Computed values

Formula  Case  Theory  Remark  Reaction threshold energy from thermochemistry at 0 K [eV]
gas-phase electron-impact dissociative ionization PbH4 + e⁻ → H⁺ + PbH3 + 2e⁻  -  PBE0-D3(BJ)//ωB97X-D3(BJ)  not checked against measurements  16.38
the gas-phase dissociative electron attachment e⁻ + Fe(CO)4(SMe2) → Fe(CO)4⁻ + Me2S  -  r2SCAN-D4//ωB97X-D3(BJ)  not checked against measurements; the double hybrid and the other functionals disagree  -1.15
gas-phase OH⁺ formation via e⁻ + HfF2(OH) → HfF2 + OH⁺ + 2e⁻  -  r2SCAN-D4//ωB97X-D3(BJ)  not checked against measurements; the spin-orbit correction may lower a closed shell slightly too much  18.70
the gas-phase dissociative ionization e⁻ + Mo(O)H → MoH + O⁺ + 2 e⁻  -  ωB97M-V//ωB97X-D3(BJ)  not checked against measurements  19.59
gas-phase dissociative electron attachment e⁻ + InH2Et → InHEt⁻ + H  -  B2GP-PLYP-D3(BJ)//ωB97X-D3(BJ)  not checked against measurements  1.65
the gas-phase dissociative ionization e⁻ + Ta(NtBu)H2 → TaH2 + NtBu⁺ (rearranged) + 2 e⁻  -  ωB97M-V//ωB97X-D3(BJ)  not checked against measurements; unsure, as CCSD(T) disagrees; a ground state's spin is unsure  12.31
gas-phase ion-pair formation e⁻ + tmeda → CH3NCH2CH2N(CH3)2⁺ (rearranged) + CH3⁻ + e⁻  parent molecule: tetramethylethylenediamine  CCSD(T)//ωB97X-D3(BJ)  not checked against measurements  8.00
gas-phase dissociative ionization e⁻ + In(tBu)2 → In(tBu) + tBu⁺ + 2 e⁻  -  ωB97M-V//ωB97X-D3(BJ)  not checked against measurements  7.34
gas-phase dissociative ionization e⁻ + ZnH(hmds) → ZnH⁺ + hmds + 2 e⁻  hmds: bis(trimethylsilyl)amido  r2SCAN-D4//ωB97X-D3(BJ)  not checked against measurements  11.94
the gas-phase dissociative ionization e⁻ + RuMe(CO) → Ru(CO) + CH3⁺ + 2 e⁻  -  r2SCAN-D4//ωB97X-D3(BJ)  not checked against measurements  12.41
dissociative electron capture by gaseous SbH2(NCO) to give SbH(NCO)⁻ and atomic hydrogen  -  CCSD(T)//ωB97X-D3(BJ)  not checked against measurements  0.87
gas-phase dissociative ionization e⁻ + SnMe3(NMe2) → SnMe2(NMe2) + CH3⁺ + 2 e⁻  -  B2GP-PLYP-D3(BJ)//ωB97X-D3(BJ)  not checked against measurements  12.52
ion-pair production in the gas phase (e + AsH2Br → AsH2⁺ + Br⁻ + e)  -  PBE0-D3(BJ)//ωB97X-D3(BJ)  not checked against measurements  8.87
dissociative electron capture by gaseous SbFCl2 to give SbFCl⁻ and atomic chlorine  -  CCSD(T)//ωB97X-D3(BJ)  not checked against measurements; a ground state's spin is unsure  1.83
the gas-phase dissociative ionization e⁻ + WHF2 → WHF + F⁺ + 2 e⁻  -  B2GP-PLYP-D3(BJ)//ωB97X-D3(BJ)  not checked against measurements; a ground state's spin is unsure  23.28
gas-phase dissociative ionization e⁻ + BMe2(iPr) → BMe(iPr) + CH3⁺ + 2 e⁻  -  ωB97M-V//ωB97X-D3(BJ)  not checked against measurements  14.22
gas-phase ion-pair formation e⁻ + Hf(NHMe)4 → Hf(NHMe)3⁺ + NHMe⁻ + e⁻  -  B2GP-PLYP-D3(BJ)//ωB97X-D3(BJ)  not checked against measurements  9.35
gas-phase dissociative ionization e⁻ + BCl2(NHMe) → BCl2 + NHMe⁺ (rearranged) + 2 e⁻  -  ωB97M-V//ωB97X-D3(BJ)  not checked against measurements  11.62
ion-pair production in the gas phase (e + SbCl2I → SbClI⁺ + Cl⁻ + e)  -  B2GP-PLYP-D3(BJ)//ωB97X-D3(BJ)  not checked against measurements  7.71
gas-phase dissociative electron attachment e⁻ + IrCp(CO)(NH3) → Ir(CO)(NH3) + Cp⁻  -  B2GP-PLYP-D3(BJ)//ωB97X-D3(BJ)  not checked against measurements  1.30
gas-phase dissociative electron attachment e⁻ + InMe2(OAc) → InMe(OAc)⁻ + CH3  -  r2SCAN-D4//ωB97X-D3(BJ)  not checked against measurements  0.82
NH2⁻ formation from HfCl2(NH2)2 by gas-phase DEA with loss of neutral HfCl2(NH2)  -  r2SCAN-D4//ωB97X-D3(BJ)  not checked against measurements  3.90
gas-phase DEA reaction RuCl(CO)3 + e⁻ → Ru(CO)3 + Cl⁻  -  r2SCAN-D4//ωB97X-D3(BJ)  not checked against measurements  -0.08
the gas-phase dissociative electron attachment e⁻ + FeCpH(CO) → FeCpH⁻ + CO  -  B2GP-PLYP-D3(BJ)//ωB97X-D3(BJ)  not checked against measurements  0.18